DFT results

## GeTe, freestanding sheet, under an in-plane biaxial strain of +2%
HSE06@PBE results
conduction band minimum below the vacuum level: 3.34 eV

## MnFe₄Pt₂Pd₃ (Pm)
DFT (r2SCAN) results
remark: doubtful: it includes the strain energy of another functional's geometry
ΔEf: -0.27 eV atom⁻¹